LaAl3(BO3)4 (R32, no. 155)
functional: HSE06
calculated band gap: 7.13 eV

TiTa2Re2 (I4/mmm, no. 139)
functional: PBEsol
magnetic moment: 0.00 μB/atom

Fe6Si6H (P3)
functional: r2SCAN
shear modulus: 123 GPa
Young's modulus: 311 GPa

NiPdO2 (I4122, no. 98), temperature: 300
functional: r²SCAN+U
remark: without scattering by spins
lattice thermal conductivity in its best direction at 300 K by the Boltzmann equation in r2SCAN+U: 28.20 W/(m K)
mean lattice thermal conductivity with one isotope of each element at 300 K by the Boltzmann equation in r2SCAN+U: 29.02 W/(m K)
lattice thermal conductivity along a at 300 K by the Boltzmann equation in r2SCAN+U: 28.20 W/(m K)
lattice thermal conductivity along b at 300 K by the Boltzmann equation in r2SCAN+U: 28.20 W/(m K)
lattice thermal conductivity along c at 300 K by the Boltzmann equation in r2SCAN+U: 26.79 W/(m K)

Cu3Au3Ta2Se8 (R3m, no. 160)
functional: strained cells' stresses (r²SCAN)
longitudinal modulus, as AMSET was given it: 37 GPa

KCuCrO4F (Pna21, no. 33)
functional: r2SCAN
remark: the magnetic order is undecided
largest atomic moment: 0.73 μB
magnetisation: 0.00 T
lead of parallel spins over the best other order: 0.0 meV per magnetic atom

CsBa2SiO4F (I4/mcm, no. 140), (112) face
functional: r2SCAN
remark: may be polar
surface energy: 1.01 J/m2

HfTa4MoAs6 (P3m1, no. 156)
functional: r2SCAN
calculated band gap: 0.00 eV

Cu2SiTe3 (Cmc21), temperature: 600, bands: hse06, carriers: holes, doping: 19
functional: r²SCAN's bands fitted to HSE06's (with spin-orbit coupling)
band gap of the bands used, in HSE06 with spin-orbit coupling: 0.64 eV

Li4CoGa2 (R-3m)
functional: r2SCAN
calculated band gap: 0.00 eV

Dy2Ni9Ga8 (R-3m, no. 166)
functional: r2SCAN
volume: 13.7 Å³/atom

Na2ScIn3Te6 (R-3m, no. 166)
functional: Ziman's formula (on r²SCAN's electron-phonon coupling, with PBEsol's spin-orbit correction)
rise of the phonon-limited resistivity with temperature at 300 K in r2SCAN, with any correction for spin-orbit coupling: 0.342 % per K

Be2SiS4 (I-4, no. 82)
functional: r2SCAN
volume: 16.9 Å³/atom

K2Cd3Te4 (Ibam)
functional: r2SCAN
formation energy: -0.82 eV/atom

Tl2MoO4 (C2, no. 5)
functional: r²SCAN+U
formation energy: -1.59 eV/atom

Y2AlTeSeBr5 (C2, no. 5)
functional: r²SCAN with the gap of HSE06, with independent particles
film's extinction coefficient k at 193 nm: 1.14
film's refractive index n at 193 nm: 2.13

B2O3NH3 (P21, no. 4)
functional: HSE06+D3
calculated band gap: 6.98 eV

Al2TiO5 (P-1, no. 2)
functional: a learned potential, harmonic, on a structure that the potential relaxed and DFT didn't
lowest optical phonon at Γ (negative if imaginary) by a learned potential: 105 cm⁻¹
highest phonon at Γ without the LO shift by a learned potential: 922 cm⁻¹
lowest phonon among the waves that double the cell (negative if imaginary) by a learned potential: 58 cm⁻¹
most imaginary phonon (negative, or 0 if there is none) by a learned potential: 0 cm⁻¹
top of the phonon spectrum by a learned potential: 987 cm⁻¹
mean phonon frequency by a learned potential: 468 cm⁻¹

InO (I4/mmm, no. 139)
functional: r2SCAN
density: 5.98 g/cm³

ordered Na0.5Li0.5VMoO6 (Cm, no. 8)
functional: DD-r²SCANH with spin-orbit coupling
calculated band gap: 4.95 eV

ordered Na4Sr0.5Ca0.5Fe3P4O16 (P-1, no. 2)
functional: r²SCAN+U
magnetic moment: 0.00 μB/atom

K2BaMo2O8 (R-3m, no. 166)
functional: HSE06
calculated least direct gap: 6.12 eV

NbMnFeCo (F-43m, no. 216)
functional: r2SCAN
calculated band gap: 0.00 eV

MnIn2O4 (Fd-3m, no. 227)
functional: r2SCAN
formation energy: -1.86 eV/atom